DFT results

compound  space group  system  method  result
CdMnSeTe  Cm  -1.5% uniaxial strain along [100]  PBEsol  maximum first-shell Cd–neighbour separation r_max 2.804 angstrom; mean transverse strain ε_trans 0.522 %
monoclinic Pb8Cd2S5Te5  Cm, No. 8  -1% axial strain in the [100] direction  PBE  maximum first-shell Cd–neighbour separation r_max 2.931 angstrom; mean transverse strain ε_trans 0.144 %
monoclinic Cd6Se5Te  Cm, No. 8  +0.75% biaxial strain parallel to (010)  r2SCAN  maximum first-shell Cd–neighbour separation r_max 2.829 angstrom; relative change in the (010) interplanar spacing -0.812 %
orthorhombic CaCdZn  Ima2, No. 46  +1.5% biaxial strain parallel to (001)  PBE  maximum first-shell Cd–neighbour separation r_max 3.530 angstrom; relative change in the (001) interplanar spacing -1.184 %